{"formula": "additional Cl atom in a-Ta4N5", "case": "in one cell, at the highest saddle of the easiest endless path, with nearby atoms Ta 2.36, N 2.38, N 2.43, N 2.52, N 2.52, Ta 2.58, Ta 2.63, Ta 2.99 Å away, without zero-point energy", "xc": "RPBE on rescaled r2SCAN geometries", "remark": "not checked against measurements; a most stable site has a host atom moved to another place, and a lower one may have been missed; for H in metallic glasses such barriers are mostly above the measured ones; a learned potential made the glass", "diffusion activation energy ED [eV]": 3.53}
{"formula": "additional N atom in a-Ti42Si8N50", "case": "in one cell, at the highest saddle of the easiest endless path, with nearby atoms N 1.39, Ti 2.02, Ti 2.02, Ti 2.13, Ti 2.17 Å away, without zero-point energy", "xc": "r2SCAN", "remark": "not checked against measurements; the glass itself settled at a site, which makes this unsure; a most stable site has a host atom moved to another place, and a lower one may have been missed; exchange with the host's own atoms wasn't searched, and may be easier; for H in metallic glasses such barriers are mostly above the measured ones; a learned potential made the glass", "diffusion activation energy ED [eV]": 3.68}
{"formula": "an extra Cl atom in amorphous Ti42Si8N50", "case": "in one cell, at the highest saddle of the easiest endless path, with nearby atoms Ti 2.24, Ti 2.37, Si 2.44, Ti 2.47, N 2.57 Å away, without zero-point energy", "xc": "r2SCAN", "remark": "not checked against measurements; a most stable site has a host atom moved to another place, and a lower one may have been missed; for H in metallic glasses such barriers are mostly above the measured ones; a learned potential made the glass", "diffusion activation energy ED [eV]": 3.48}
{"formula": "additional Cl atom in a-Ru50Ta50", "case": "averaged over structural models, ZPE neglected", "xc": "r2SCAN", "remark": "not checked against measurements; a site's energy may be too low, if the glass itself settled; an unconverged hop may be higher; for H in metallic glasses such barriers are mostly above the measured ones; a learned potential made the glass", "diffusion activation energy ED [eV]": 2.20}
{"formula": "additional F atom in a-MoN", "case": "in one cell, at the highest saddle of the easiest endless path, with nearby atoms Mo 2.07, Mo 2.13, N 2.26, N 2.30, N 2.35, Mo 2.40, Mo 2.56 Å away, without zero-point energy", "xc": "PBEsol on rescaled r2SCAN geometries", "remark": "not checked against measurements; a most stable site has a host atom moved to another place, and a lower one may have been missed; for H in metallic glasses such barriers are mostly above the measured ones; a learned potential made the glass", "diffusion activation energy ED [eV]": 1.98}
{"formula": "an extra O atom in amorphous Ta50Si20N30", "case": "mean over cells, without zero-point energy", "xc": "PBEsol on rescaled r2SCAN geometries", "remark": "not checked against measurements; the glass itself settled at a site, which makes this unsure; for H in metallic glasses such barriers are mostly above the measured ones; a learned potential made the glass", "diffusion activation energy ED [eV]": 2.16}